Task: estimate the r2SCAN-D4//PBE0-D3(BJ) result for the gas-phase reaction GaCl2(NH2) → GaCl2 + NH2 (remark: not checked against measurements).
Answer: enthalpy of bond dissociation at 298 K 341.0 kJ/mol